Simulation summary

HSE06 hybrid DFT gives Ca16N8ClF7 (P-1) a calculated band gap of 3.12 eV. HSE06 with spin-orbit coupling where it matters, at 300 K gives HgSe3Zn2 (Cc) a density-of-states mass of the holes in HSE06 of 0.74 mₑ. r²SCAN+U predicts that the (001) facet of Cu2MgO4 (I4_1/amd) (remark: may be polar) has a surface energy of 1.01 J/m2. r2SCAN meta-GGA gives IMoS (F-43m) a volume of 23.9 Å³/atom.